{"compound": "O₄₀Pb₂₄Ti₇Zr", "space_group": "P1", "method": "r2SCANh", "E_f [eV/atom]": -1.93}
{"compound": "orthorhombic NaO₃Ta", "space_group": "Pnma", "method": "r²SCAN", "calculated volume deformation potential aV of the bandgap [eV]": -5.18, "bandgap shift per unit pressure [meV per GPa]": 38.9, "calculated change in the minimum direct gap per unit volumetric strain [eV]": -5.32}
{"compound": "Ag₂MgSe₄Si", "space_group": "Pc", "method": "r2SCAN+rVV10", "magnetic moment per atom [Bohr magnetons per atom]": 0.00}
{"compound": "SSb₂", "space_group": "P2₁/m", "method": "r2SCAN+rVV10", "E_f [eV/atom]": -0.05}
{"compound": "Be₂P₄SiSn(121) surface", "space_group": "I4̄", "method": "r²SCAN", "γ_surf [J/m²]": 1.13}
{"compound": "In₃₆Se₁₈TcTe₁₇", "space_group": "P3m1", "method": "r2SCAN+rVV10", "density [g cm⁻³]": 5.69, "formation energy with respect to competing phases [meV per atom]": 66, "atomisation energy per atom [eV/atom]": 3.15}
{"compound": "Mn5Ge", "space_group": "P-1", "system": "elements: metals", "method": "r²SCAN", "formation energy E_f of the most favorable swap defect between two different elements [eV]": -0.08}
{"compound": "Ho₅Tl₄(213̄1) surface", "space_group": "P6₃/mcm", "method": "GGA-PBEsol", "γ_surf [J/m²]": 1.18}
{"compound": "orthorhombic Ni₂Si(210) surface", "method": "the study of adsorption in HSE06+D4 (starting from r2SCAN's structures)", "carbon adsorption energy E_ads at the HSE06-D4 level [eV]": 2.89, "CH₃ adsorption energy (HSE06+D4) [eV]": 0.36, "difference in adsorption energies (C minus CH₃) at the HSE06-D4 level [eV]": 2.53}
{"compound": "As₃Se₆Te(100) surface", "space_group": "P2₁/m", "method": "r2SCAN+rVV10", "remark": "perhaps lowered by a distortion", "γ_surf [J/m²]": 0.29}
{"compound": "Bi₃Cl₂O₄Tl", "space_group": "Amm2", "method": "r2SCAN+rVV10", "V/N [Å^3/atom]": 19.5}
{"compound": "low-temperature Cu₇PS₆", "method": "a calculation of effective masses (r2SCAN on HSE06's structure, without spin-orbit coupling)", "separation ΔE between the top valence band and the next lower band at the hole band edge [eV]": 0.00}
{"compound": "As₃GeSi₂", "space_group": "C2/m", "method": "optB86b-vdW", "E_f [eV/atom]": -0.06}
{"compound": "Mg8Cd16OSe15S8", "space_group": "P1", "method": "HSEsol", "E_f [eV/atom]": -1.00}
{"compound": "tetragonal BaO₂", "system": "N_{O}", "method": "the study of a defect (r2SCAN, along one configuration coordinate)", "Huang–Rhys parameter S of the defect center": 12.8, "width of the acceptor-related luminescence band at room temperature [eV]": 0.759}
{"compound": "As₄MgSi₂Zn", "space_group": "I4̄", "method": "DD-r2SCANH with spin-orbit coupling", "smallest vertical gap relative to the band gap Eg, both from DD-r2SCANH [eV]": 0.00}